Calculated properties

At the SOGGA level, In6AlGa3P10 (Pm, No. 6) shows a calculated electronic band gap of 0.7 eV.
At the r²SCAN level, a slab model of the (100) surface of Y2RhNiAl (thickness: approx. 8 Å, indexing: ordered cell, substitution: Zn for outermost Al) shows a calculated electronic band gap of 0.0 eV.
At the HSE06 level, Ga3BP4 (Pmm2) shows a calculated electronic band gap of 1.6 eV.
At the HSEsol level, Ba2CuH6 (I4/mmm, No. 139) shows a calculated electronic band gap of 0.0 eV.
At the HSE03 level, LiCu3AgZn4 (Imm2) shows a calculated electronic band gap of 0.0 eV.
At the HSE06 level, a slab model of the (001) surface of HfGe (thickness t ≈ 10 Å) shows a calculated electronic band gap of 0.0 eV.
At the PBEsol+SOC level, Ir4Al3Sn3 (P2/m) shows a calculated electronic band gap of 0.0 eV.
At the r²SCAN level, the (001) facet of Ti3B3N (Cmcm, No. 63) (thickness t = 7.5 Å) shows a calculated electronic band gap of 0.0 eV.
At the HSE06 level, a slab model of the (100) surface of Ca2AgIn (~10 Å slab cut parallel to {110} of the cubic parent structure, with Ba occupying the outermost Ca sites) shows a calculated electronic band gap of 0.0 eV.
According to HSE06, the (100) surface of V3Ru5 (Pbam) (13.0 Å film) has a calculated electronic band gap of 0.0 eV.
According to HSE12, La2Ni2Ga (C2/c) has a calculated electronic band gap of 0.0 eV.
In the lab, bulk YSi2 (phase not stated) shows a band gap of 0 eV (metallic, no gap). At the PBEsol level, the (10-11) surface of YSi2 (P6/mmm) (13.1 Å film) shows a calculated electronic band gap of 0.0 eV.
At the HSE06 level, the (11-20) facet of Ca4PdAu2Ag (R-3m, No. 166) (thickness t = 7.6 Å) shows a calculated electronic band gap of 0.0 eV.
At the PBEsol level, Mg2Au4CuSn (R-3m, No. 166) shows a calculated electronic band gap of 0.0 eV.
At the HSE06 level, an ultrathin sheet of CrSb3S8 (R-3m, No. 166) (2 ML) shows a calculated electronic band gap of 0.0 eV.
At the HSE06 level, NbRhPtCu (I-4m2, No. 119) shows a calculated electronic band gap of 0.0 eV.